Computed values

Q: What does rev-vdW-DF2 give for adsorbed CH₃C(O)NCH₂ on Ni(111)?
A: The shortest C–Ni bond length between adsorbate and surface is 1.95 Å, the shortest N–Ni bond length between adsorbate and surface is 1.99 Å, the shortest O–Ni bond length between adsorbate and surface is 1.98 Å, the length of the longest C-N bond within the adsorbed species is 1.45 Å, the d(C–C) in the adsorbate is 1.50 Å and the intra-adsorbate C–O bond length is 1.26 Å.